{"formula": "LiSr2CuN2", "sg": "P42/mnm, tetragonal", "xc": "r2SCAN meta-GGA", "N-site V_zz [×10²¹ V/m²]": 2.57, "N-site field-gradient asymmetry parameter": 0.88, "size of the N NMR quadrupolar coupling C_Q [MHz]": 1.27, "highest NQR transition frequency for N [MHz]": 1.23}
{"formula": "Mn2PtTe6", "sg": "P-31m, trigonal", "xc": "r2SCAN+rVV10", "occupation n_5p per Te atom": 4.3, "E_F-referenced center of mass of the occupied Te 5p partial DOS [eV]": -3.14}
{"formula": "La4CuN", "sg": "Pmmn, orthorhombic", "xc": "r2SCAN meta-GGA", "occupation n_2p per N atom": 3.8, "E_F-referenced center of mass of the occupied N 2p partial DOS [eV]": -3.22}
{"formula": "ZrSn2O6", "sg": "P-31m", "xc": "r2SCAN meta-GGA", "bulk elastic modulus [GPa]": 202}
{"formula": "Cs3Na2UCl9", "sg": "P-3m1, trigonal", "xc": "r2SCAN+U", "Na-site V_zz [×10²¹ V/m²]": 0.29, "Na-site field-gradient asymmetry parameter": 0.00, "size of the Na NMR quadrupolar coupling C_Q [MHz]": 0.721, "highest NQR transition frequency for Na [MHz]": 0.360}
{"formula": "BaLaS2F", "sg": "P4/nmm", "xc": "r2SCAN+rVV10", "average partial charge on barium by Bader partitioning [e]": 1.61, "average partial charge on lanthanum by Bader partitioning [e]": 1.89, "average partial charge on sulfur by Bader partitioning [e]": -1.33, "average partial charge on fluorine by Bader partitioning [e]": -0.85}
{"formula": "Y2MgIn", "sg": "P4/mmm, tetragonal", "xc": "r2SCAN meta-GGA", "D(E_F) [per eV per atom]": 0.69}
{"formula": "RbHS3", "sg": "P21, monoclinic", "xc": "r2SCAN+rVV10", "elastic modulus c46 [GPa]": 1.8}
{"formula": "Lu2CoGa8", "sg": "P4/mmm, tetragonal", "xc": "r2SCAN meta-GGA", "product of resistivity and electron mean free path along the least favourable axis [×10⁻¹⁶ Ω m²]": 27.3}
{"formula": "C15H11NO2S6", "sg": "P-1, triclinic", "xc": "r2SCAN+rVV10", "E above hull [meV atom⁻¹]": 306, "cohesive energy [eV per atom]": 4.83, "density [g/cm3]": 1.74}
{"formula": "YCr4Fe8", "sg": "I4/mmm, tetragonal", "xc": "r2SCAN meta-GGA", "Y-site V_zz [×10²¹ V/m²]": -1.39, "Y-site field-gradient asymmetry parameter": 0.00, "Cr-site V_zz [×10²¹ V/m²]": -1.90, "Cr-site field-gradient asymmetry parameter": 0.22, "size of the Cr NMR quadrupolar coupling C_Q [MHz]": 6.89, "highest NQR transition frequency for Cr [MHz]": 3.47}
{"formula": "Cs2ReClF6", "sg": "C2/m, monoclinic", "xc": "r2SCAN meta-GGA", "valence band effective density of states N_v at room temperature [cm⁻³]": 1.4e+21, "energy separation to the next valence band of the same spin [eV]": 0.00, "absolute VBM↑–VBM↓ separation [eV]": 0.33}
{"formula": "CsLiMoBr6", "sg": "C2, monoclinic", "xc": "r2SCAN+U+rVV10", "net magnetization [μB per atom]": 0.22}
{"formula": "Sc6CoNi2", "sg": "Immm, orthorhombic", "xc": "r2SCAN meta-GGA", "number of interstitial electrons per formula unit": 0.52}
{"formula": "Sr8AsP5", "sg": "I-4, tetragonal", "xc": "r2SCAN+rVV10", "average partial charge on strontium by Bader partitioning [e]": 1.39, "average partial charge on arsenic by Bader partitioning [e]": -1.78, "average partial charge on phosphorus by Bader partitioning [e]": -1.86}
{"formula": "NaCuGaF6", "sg": "P-31c, trigonal", "xc": "r2SCAN meta-GGA", "Ga–F nearest-neighbor distance [Å]": 1.90, "Cu–F nearest-neighbor distance [Å]": 2.03, "Na–F nearest-neighbor distance [Å]": 2.32}